Computed values

MACE-MPA-0 (machine-learned potential) run on TaCr5N6 in C2/m (remark: without LO-TO splitting) finished: highest zone-center phonon frequency = 498 cm⁻¹